{"formula": "RuIr2Co2", "sg": "I4/mmm", "xc": "PBE", "volume [Å³/atom]": 13.0}
{"formula": "Cs2Pb2Br5I", "sg": "Cmmm", "case": "(010) plane strained biaxially by -0.8%", "xc": "PBEsol", "volume [Å³/atom]": 41.4}